Calculated properties

Calculations on tetragonal Cs$_{2}$PdBr$_{2}$F$_{4}$ (I4/mmm) with r²SCAN+rVV10 yield a distance between the nearest palladium and fluorine atoms of 1.94 Å, a distance between the nearest palladium and bromine atoms of 2.47 Å and a distance between the nearest cesium and fluorine atoms of 3.28 Å.
With r²SCAN+rVV10, we obtain for NH3BH3 (Pmn21) a distance between the nearest nitrogen and hydrogen atoms of 1.02 Å and a distance between the nearest hydrogen and boron atoms of 1.22 Å.
With r2SCAN, we obtain for Ca6MgPd2 (Immm) a distance between the nearest calcium and palladium atoms of 2.87 Å, a distance between the nearest magnesium and palladium atoms of 2.89 Å, a NN Pd–Pd separation of 2.89 Å and a distance between the nearest calcium and magnesium atoms of 3.38 Å.
With r2SCAN, we obtain for rhombohedral Y$_{8}$BSe$_{3}$S$_{4}$ (R-3m) a distance between the nearest yttrium and boron atoms of 2.61 Å, a distance between the nearest yttrium and sulfur atoms of 2.74 Å and a distance between the nearest yttrium and selenium atoms of 2.87 Å.
With r²SCAN+rVV10, we obtain for monoclinic BaAuN (C2/m) a NN N–N separation of 1.23 Å, a NN Au–Au separation of 2.71 Å and a distance between the nearest barium and nitrogen atoms of 2.74 Å.
Calculations on orthorhombic Zr$_{5}$FePt$_{2}$ (Pbam) with r2SCAN yield a distance between the nearest zirconium and iron atoms of 2.30 Å and a distance between the nearest zirconium and platinum atoms of 2.74 Å.
With r2SCAN, we obtain for monoclinic La$_{5}$Mg$_{8}$Ge$_{8}$ (C2/m) a NN Ge–Ge separation of 2.59 Å, a distance between the nearest magnesium and germanium atoms of 2.63 Å and a distance between the nearest lanthanum and germanium atoms of 3.09 Å.
Calculations on tetragonal CaPt$_{2}$GaGe (P4/nmm) with r2SCAN yield a distance between the nearest platinum and germanium atoms of 2.45 Å, a distance between the nearest platinum and gallium atoms of 2.55 Å and a distance between the nearest calcium and platinum atoms of 3.20 Å.